FeSn$_2$ in I4/mcm by EV93 (remark: not the ground state) → near-Fermi-level density of states (DOS, window half-width ≈ 0.4 eV) 0.578 states/eV per atom, spin polarisation in the vicinity of the Fermi level -25.35 %, maximum spin magnetic moment on a single atom 2.048 μB [lab value: ordered moment 1.64 μB (C16 (CuAl2 type), for Fe, 5 K)]
Hf$_3$Ni$_4$Ge$_2$Si$_2$ in C2/m, substitutional Ga impurity at the Si site, site fraction 1/6 by r2SCAN+SOC → near-Fermi-level density of states (DOS, window half-width ≈ 0.4 eV) 0.360 states/eV per atom
Ta$_6$Nb$_5$ in C2/m, neutral Ta vacancy (site 3 of 3), periodic cell with 33 atoms by DFT-r2SCAN → near-Fermi-level density of states (DOS, window half-width ≈ 0.4 eV) 1.265 states/eV per atom
YRuPdSi$_2$ in I$\bar{4}$m2 by DFT-r2SCAN → near-Fermi-level density of states (DOS, window half-width ≈ 0.4 eV) 0.418 states/eV per atom
TiCu$_2$Al in P6$_3$/mmc, neutral Cu vacancy, periodic cell with 32 atoms by DFT-PBEsol → near-Fermi-level density of states (DOS, window half-width ≈ 0.4 eV) 0.516 states/eV per atom
Ta3Mo in P4/nmm by DFT-r2SCAN → near-Fermi-level density of states (DOS, window half-width ≈ 0.4 eV) 1.059 states/eV per atom
Sc$_3$Pd$_2$Ge$_4$ in C2/m by r2SCAN-L → near-Fermi-level density of states (DOS, window half-width ≈ 0.4 eV) 0.401 states/eV per atom
MgYAuCu in F$\bar{4}$3m by DFT-PBEsol → near-Fermi-level density of states (DOS, window half-width ≈ 0.4 eV) 0.596 states/eV per atom
Sc$_4$SnN$_2$S in P$\bar{6}$m2 by DFT-r2SCAN → near-Fermi-level density of states (DOS, window half-width ≈ 0.4 eV) 0.340 states/eV per atom
BaRh$_2$Zn in R$\bar{3}$m, substitutional Ag impurity at the Rh site, dopant: Ag, 6.25% by DFT-r2SCAN → near-Fermi-level density of states (DOS, window half-width ≈ 0.4 eV) 0.578 states/eV per atom
A15 Mo3Pt in Pm-3n by BLYP → near-Fermi-level density of states (DOS, window half-width ≈ 0.4 eV) 1.024 states/eV per atom
Ge$_3$Si$_2$C in P3m1, neutral C-on-Ge antisite (next to 3 Ge and 1 Si), periodic cell with 24 atoms by mTASK → near-Fermi-level density of states (DOS, window half-width ≈ 0.4 eV) 0.078 states/eV per atom
CrRh$_7$ in Fm$\bar{3}$m, substitutional Mo impurity at the Cr site, site fraction 1/4 by BEEF-vdW → near-Fermi-level density of states (DOS, window half-width ≈ 0.4 eV) 1.226 states/eV per atom, spin polarisation in the vicinity of the Fermi level 14.16 %, maximum spin magnetic moment on a single atom 2.492 μB
TiNb$_3$Mo$_4$ in Pmmm by DFT-r2SCAN → near-Fermi-level density of states (DOS, window half-width ≈ 0.4 eV) 0.936 states/eV per atom
BaMgAgGe$_2$ in I$\bar{4}$m2, substitutional In impurity at the Ge site, site fraction 1/18 by r2SCAN+D3(BJ) → near-Fermi-level density of states (DOS, window half-width ≈ 0.4 eV) 0.265 states/eV per atom
Y3Zr2N4 in P-3m1, neutral Y vacancy (6-fold site), 36-atom cell by DFT-PBEsol → near-Fermi-level density of states (DOS, window half-width ≈ 0.4 eV) 0.460 states/eV per atom